Calculated properties

Ag2SiSeTe2 (Cm, No. 8), tin atom occupying a silicon lattice site (Sn_Si), 1-in-6 replacement by HSE06 -> theoretical widest gap near the Fermi level 0.913 eV, theoretical gap between filled and empty levels 0.913 eV
Cu2HfBr6 (R-3) by DD-r2SCANH -> theoretical widest gap near the Fermi level 3.213 eV, theoretical gap between filled and empty levels 3.213 eV